Simulation summary

Calculations on AlB2-type VB2 in P6/mmm (at 5 GPa) with r²SCAN yield a density of states within about 0.2 eV of the Fermi level of 0.369 states/eV per atom and a mean Fermi velocity of 5.248 10⁵ m/s.

With LDA, we obtain for CsCl-type MgRh a density of states within about 0.2 eV of the Fermi level of 0.608 states/eV per atom, a mean Fermi velocity of 6.103 10⁵ m/s, a Drude plasma energy (mean over directions) of 7.150 eV and a resistivity times mean free path, ρλ (mean over directions) of 7.615 10⁻¹⁶ Ω m².

Calculations on HfNbC in R3m with PBEsol yield a density of states within about 0.2 eV of the Fermi level of 0.646 states/eV per atom, a mean Fermi velocity of 3.890 10⁵ m/s, a shear modulus (Hill average) of 50.82 GPa, a Young's modulus (Hill average) of 139.6 GPa, an elastic constant C11 of 331.5 GPa and an elastic constant C12 of 118.2 GPa.

With PBEsol, we obtain for TiCu2Al in P4mm, No. 99 a density of states within about 0.2 eV of the Fermi level of 0.615 states/eV per atom, a mean Fermi velocity of 3.618 10⁵ m/s, a shear modulus (Hill average) of 46.73 GPa, a Young's modulus (Hill average) of 126.1 GPa, an elastic constant C11 of 165.1 GPa and an elastic constant C12 of 125.4 GPa.